Computed values

Task: estimate the r2SCAN+SOC result for n-type carriers in BaGaSnH (#156) (remark: The undoped crystal's own electrons and holes change the coefficient by 10 μV/K or more up to 10¹⁸ per cm³ at 900 K, and the second set's often at heavier doping and lower temperature too. Those values hang on the gap, and on giving electrons and holes the same relaxation time. r2SCAN usually makes a gap too narrow. HSE06 gives these bands a gap of 0.69 eV).
Answer: (S²σ/τ)_max at T = 300 K subject to abs(S) ≥ 100 μV/K 17 ×10¹⁰ W/(m K² s)